{"formula": "IrSnP", "sg": "P21/c", "xc": "r2SCAN", "resistivity–mean free path product along the worst axis [×10⁻¹⁶ Ω m²]": 45.9}
{"formula": "Pd2AuBi2", "sg": "P4/mbm", "xc": "r2SCAN", "resistivity–mean free path product along the worst axis [×10⁻¹⁶ Ω m²]": 20.7}
{"formula": "HfZrMnRh", "sg": "P4mm", "xc": "r2SCAN", "resistivity–mean free path product along the worst axis [×10⁻¹⁶ Ω m²]": 48.9}
{"formula": "ordered Ta₂.₅Nb₀.₅Pt", "sg": "P4̄m2", "xc": "r2SCAN", "resistivity–mean free path product along the worst axis [×10⁻¹⁶ Ω m²]": 15.8}